formula	case	theory	remark	result
amorphous SiO$_2$ surface with an OH density of 4.1 nm⁻²	reaction O-Si(nPr)(OMe)2* + H2O → O-Si(nPr)(OH)(OMe)* + MeOH (co-reactant's ligand exchange; following O-H* + Si(nPr)(OMe)3 → O-Si(nPr)(OMe)2* + MeOH; the grafted Si is bonded to one O of the surface), surface supercell of 1.45 nm²	transition-state theory on rev-vdW-DF2//r²SCAN+rVV10	r2SCAN+rVV10 missed its lab check on barriers; one patch of a glass that a learned potential made	log rate (base 10, s⁻¹ per free site) with the gas at 1 Torr as the initial state, at 100 °C -7.8; log rate (base 10, s⁻¹ per free site) with the gas at 1 Torr as the initial state, at 200 °C -5.9; log rate (base 10, s⁻¹ per free site) with the gas at 1 Torr as the initial state, at 300 °C -4.7; log rate (base 10, s⁻¹ per free site) with the gas at 1 Torr as the initial state, at 400 °C -3.8; log10 k$_{ads}$→TS (k in s⁻¹) at 100 °C -0.5; log10 k$_{ads}$→TS (k in s⁻¹) at 200 °C 2.0
N_O in low-density a-InGaZnO$_4$ (4.75 g/cm³)	at the oxygen site bound to gallium at 1.86 and 1.89 Å and to indium at 2.23 Å before defect formation	HSE06 (relaxed in HSE06)	a learned potential made the glass; not checked against measurements, and a related check on crystals missed; one site in one model; includes a lasting rearrangement of the glass	(+1/0) charge transition level below the CBM 0.69 eV; (+1/-1) charge transition level above the VBM 1.73 eV; (+1/0) charge transition level above the VBM 2.03 eV
the reaction acac* + N2H4* → Hacac* + NH2NH* on Ru(0001)	Hacac: acetylacetone (enol), acac: acetylacetonate	harmonic transition-state theory on r²SCAN+rVV10//rev-vdW-DF2	the same calculation in rev-vdW-DF2 missed its lab check on barriers; close to its periodic image, so may depend on the cell's size	base-10 logarithm of the per-site reverse rate constant in s⁻¹ at 300 °C and unit coverages 10.3
Si(110) with adsorbed H covering the rest of the surface	band of the bend of GeH bonded to three Si (2 modes per cell) at the reacting site before the step Cl* + H* → HCl(g) (at two bonded surface atoms (Si-Cl and Ge-H)), simulation cell of 1.3 nm²	r²SCAN+rVV10	not checked against measurements; this method's intensities are noisy on Si and Ge, and weak ones by twofold or more	I$_{IR}$ per cell (E ⊥ surface) 1.3 km/mol
hydroxylated monoclinic HfO2(-111), with 2.3 terminal OH and 2.3 bridging OH per nm²	surface O atom (bonded to 3 Hf, and to Si of the adsorbate; 1.3 Å below the adsorbate-free surface's top heavy atom) beside the adsorbed product of the step O-H* + SiPh(OMe)3 → O-SiPh(OMe)2* + MeOH, coverage 0.76 per nm²	r²SCAN+rVV10	the product may have lower forms	shortest O–Hf bond length 2.22 Å; maximum bond distance r$_{max}$(O–Hf) 2.30 Å; O–Si(ads) bond length 1.80 Å
the reaction SiH2N(CH3)2* → SiHN(CH3)2* + H* on Mo(321)	-	r²SCAN+rVV10//rev-vdW-DF2	the same calculation in rev-vdW-DF2 missed its lab check	activation energy from the adsorbed reactant 0.10 eV
ZrO$_2$ (polar orthorhombic, No. 29) doped with Lu and Nb on 3.12% and 3.12% of the cation sites respectively	cell relaxed to zero stress, single Zr$_{30}$LuNbO$_{64}$ SQS, lowest-energy polarization inversion path found with no imposed uniformity, 32 f.u.	r²SCAN+rVV10	-	transition-state cell volume normalized per cation site 33.95 Å³; theoretical band gap (at the transition state) 3.8 eV
gas-phase dissociative electron attachment e⁻ + ZnCl(NEt2) → ZnCl + NEt2⁻	-	ωB97M-V//ωB97X-D3(BJ)	not checked against measurements	thermochemical threshold E$_{th}$(0 K) 2.30 eV
AlN(0001), with NH2 on three in four of the top Al atoms and NH3 on the rest	tetraisopropoxohafnium adsorbed, 1.00 nm² cell	ωB97M-V//r²SCAN+rVV10	not checked against measurements; crowded by its periodic images; the polar slab has an unscreened field	energy of molecular adsorption, with negative values meaning bound -1.57 eV